DFT results

Calculations on Y+P co-substituted HfO2 with the tetragonal P42/nmc structure (cation-site fractions: 6.25% Y, 6.25% P) (zero stress, one Hf28Y2P2O64 special quasirandom structure (SQS)) with r²SCAN+rVV10 (remark: not checked against measurements; the tetragonal cell is distorted, and is tetragonal only on average) yield a shortest lattice parameter of the pseudocubic cell of 5.060 Å, an intermediate pseudocubic lattice constant of 5.093 Å and a maximum pseudocubic lattice parameter of 5.173 Å.

With DFT-PBEsol, we obtain for antipolar orthorhombic (Pbca) Hf0.5Zr0.5O2 with Be on 3.12% of the cation sites and compensating vacancies on 1.56% of the O sites (clamped to the polar phase's (001) plane at +2% biaxial strain, in its own lowest orientation, one quasi-random Zr16Hf15BeO63 cell) (remark: not checked against measurements) a shortest lattice parameter of the pseudocubic cell of 4.929 Å, an intermediate pseudocubic lattice constant of 5.133 Å and a maximum pseudocubic lattice parameter of 5.342 Å.

Calculations on Si/Sn co-doped orthorhombic Pbcn HfO2 with 3.12% Si and 3.12% Sn on the cation sites (zero stress, one Hf30SiSnO64 special quasirandom structure (SQS)) with DFT (LDA) (remark: not checked against measurements) yield a shortest lattice parameter of the pseudocubic cell of 4.868 Å, an intermediate pseudocubic lattice constant of 5.115 Å and a maximum pseudocubic lattice parameter of 5.599 Å.

With r²SCAN+rVV10, we obtain for cerium-doped HfO2 in the polar Pca2_1 phase, Ce on 6.25% of cation sites (epitaxially strained to the (001) plane of the polar phase at +3% biaxial strain, in its own lowest-energy orientation, single Hf30Ce2O64 SQS) (remark: not checked against measurements) a shortest lattice parameter of the pseudocubic cell of 4.957 Å, an intermediate pseudocubic lattice constant of 5.197 Å and a maximum pseudocubic lattice parameter of 5.409 Å.